Calculated properties

Mg2Cu on Si(001) was studied in r2SCAN with HSE06 band edges (remark: this method failed its lab check), where its electron Schottky barrier equals 0.45 eV and its hole Schottky barrier equals 0.67 eV.
a TiCu2Al contact on diamond(001) was studied in r2SCAN with HSE06 band edges (remark: this method failed its lab check), where its electron Schottky barrier equals 4.34 eV and its hole Schottky barrier equals 0.96 eV.
Pnma NiSi(111) on Cc Cu2SiS3(010) was studied in r2SCAN+rVV10 with HSE06 band edges (remark: this method failed a lab check: a barrier's change between two metals on one substrate), where its electron Schottky barrier equals 1.75 eV and its hole Schottky barrier equals 0.75 eV.
C49-TiSi2 on InGaAs2(110) was studied in r2SCAN with HSE06 band edges (remark: this method failed a lab check: a barrier's change between two contacts on one III–V crystal; this method failed a lab check: a barrier's change between two nitrides or other such compounds on Si or Ge), where its electron Schottky barrier equals 0.16 eV and its hole Schottky barrier equals 0.36 eV.